Simulation summary

## CaMgF4 (space group P4/mmm)
vdW-DF-cx results
remark: doubtful: the cell and its end members may not have kept one structure
mixing energy relative to CaF$_2$ and MgF$_2$ in the Fm$\bar{3}$m structure: 36.06 meV atom⁻¹

## Ca3MgF8 (space group Pm-3m)
GGA-PBE results
remark: doubtful: it includes the strain energy of another functional's geometry
mixing energy relative to CaF$_2$ and MgF$_2$ in the Fm$\bar{3}$m structure: 29.07 meV atom⁻¹

## cubic Mg$_3$CaF$_8$ (space group Pm$\bar{3}$m)
GGA-PBE results
remark: doubtful: the cell and its end members may not have kept one structure
mixing energy relative to CaF$_2$ and MgF$_2$ in the Fm$\bar{3}$m structure: 34.89 meV atom⁻¹